Calculated properties

Formula	Symmetry	Case	Method	Remark	Result
NaMg₂InSe₄	I4̄2m, #121	-	hybrid DFT (HSE06)	-	calculated largest gap near EF 2.969 eV; calculated HOMO-LUMO gap 2.969 eV
CsTiSeS2	P-1	(100) surface, 5.4 Å film	hybrid DFT (HSE06)	-	calculated minimum direct energy gap 2.222 eV
BaAg₂Ge₂(100) surface	I4/mmm, #139	6.8 Å thin film	hybrid DFT (HSE06)	-	calculated band gap 0.00 eV
Y₅Ag₂In	I4/mcm, #140	V_Y× center (14-fold site), relative to the pure elements, supercell of 32 atoms	DFT (r2SCAN)	-	E_form 1.60 eV
Hf₅C₃Sn₂	C2/m, #12	V_Sn× center, relative to the pure elements, supercell of 30 atoms	DFT (r2SCAN)	-	E_form 2.55 eV
La₃Co₃Sb(0001) surface	P6₃/m, #176	8.5 Å thin film	hybrid DFT (HSE06)	doubtful: it includes the strain energy of another functional's geometry	specific surface energy 1.37 J/m^2
Ba₂ZnAl₂(010) surface	Immm, #71	13.7 Å thin film	DFT (r2SCAN)	-	DOS near EF (about ±0.2 eV) 0.749 states/eV per atom
In₂Ga₂S₃Te	P3m1, #156	Ga_Te× center, 32-atom host supercell	r2SCAN+D4	doubtful: the moment doesn't fit the electron count, so bands are partly filled on this k-mesh	calculated HOMO-LUMO gap 0.000 eV
Sr3Bi2O	Cmcm	-	DFT (PBEsol)	without LO-TO splitting	maximum zone-center phonon frequency (no LO-TO splitting) 391 cm^-1
Cs₂BiF₆	P3̄m1, #164	-	DFT (PBEsol)	-	bulk modulus K 21 GPa
SrInB₂O₆	R3̄, #148	Sn_In center, sublattice concentration 1/4	DFT (r2SCAN)	-	cell parameter a 4.992 Å; unit cell dimension c 17.18 Å; average distance from the dopant site to its 6 nearest neighbors 2.063 Å; ΔV_atom/V_atom -1.165 %
BaLa₂Mn₂O₇	I4/mmm, #139	V_Mn× center, relative to the pure elements, supercell of 24 atoms	DFT (r2SCAN)	doubtful	E_form 4.48 eV